Simulation summary

At the TASK level, an O vacancy with 2 N in place of 2 O beside it near the interface of amorphous SiO2 on amorphous InGaZnO4 (model 2) (3.2 Å into the amorphous InGaZnO4 from interface 1) (remark: one site in one model; shallow levels aren't counted; a nearby site is lower; a lower state of another sort isn't counted; the defect moves or rebonds away from this site; includes a wider rearrangement of the stack) shows an equilibrium charge state for EF = E_VBM of a-InGaZnO4 of 4 e and a most stable charge state when EF lies at the CBM of a-InGaZnO4 of 0.00 e.

According to HISS, an interstitial N2 molecule in amorphous In-Zn oxide (In:Zn = 2:1) (at a site beside a void where it rests at charge 0 as an N2 molecule, with N bonded to In at 2.61 Å, and N bonded to no metal, Fermi level at the conduction band minimum, against N2 gas) (remark: a learned potential made the glass; not checked against measurements; without dispersion; one site in one model) has an E^f (q = 0) of 1.47 eV.

At the transition-state theory on optB88-vdW//r²SCAN+rVV10 level, the reaction Hhfac → hfac* + H* (by O-H scission; Hhfac = hexafluoroacetylacetone (enol)) on bare Ru(0001) (1.01 nm² cell, gas at 10 Pa) (remark: r2SCAN+rVV10 missed its lab check on sticking probabilities; with estimated vibrations) shows a log₁₀ of the net reaction rate per surface site (s⁻¹) at 150 °C, side reactions ignored of 4.2, a log₁₀ of the net reaction rate per surface site (s⁻¹) at 250 °C, side reactions ignored of 4.2, a log₁₀ of the net reaction rate per surface site (s⁻¹) at 350 °C, side reactions ignored of 4.2 and a log₁₀ of the net reaction rate per surface site (s⁻¹) at 450 °C, side reactions ignored of 4.1.

According to r²SCAN + Landauer transport, the MnP-type PtSi(010) / 4 atomic planes of hcp Ru(0001) / MnP-type PtSi(010) junction (listed from the bottom up, matched at 3:16:3 surface cells, strained by up to 3.1%, each crystal's close-packed rows turned from the last one's by 8° then 8°) (remark: this method missed its lab check on sharp joins of pure metals; an idealized interface; a lower structure may exist) has an areal resistance of 3.63 fΩ m², an average electron reflection coefficient of 60.6 % and a specific Landauer conductance (per unit area) of 0.1669 ×10¹⁵ S/m².

At the r2SCAN level, a carbon interstitial defect in beta-silicon nitride (P6_3/m) (net spin 0 μB at charge +2 and 1 μB at charge +1) (remark: such values missed their lab check) shows a spectral width of the emission at T = 0 K (e⁻ capture, initial q = +2) of 0.40 eV.

According to RPBE//rev-vdW-DF2, bond scission in adsorbed SiH2F2 yielding SiH2F* + F* on the Si/Ti-terminated (131) plane of the C54 polymorph of TiSi2 (Miller indices for a < b < c) (remark: not checked against measurements) has a ΔE of reaction with adsorbates at infinite separation of -1.02 eV.

According to ωB97M-V//ωB97X-D3(BJ), the gas-phase dissociative electron attachment e⁻ + TiCl2(NEt2) → TiCl(NEt2)⁻ (rearranged) + Cl (remark: not checked against measurements) has a thermodynamic threshold energy at 0 K of 4.08 eV.

At the optB88-vdW//rev-vdW-DF2 level, the (110) surface of CuAl (C2/m) (outer planes as cut: Al/Cu/Al/Al at depths of 0.0/0.4/0.8/1.3 Å, axes: 12.1 × 4.1 × 6.9 Å) (remark: not checked against measurements; the surface reconstructs far from this termination) shows a work function Φ of 4.54 eV.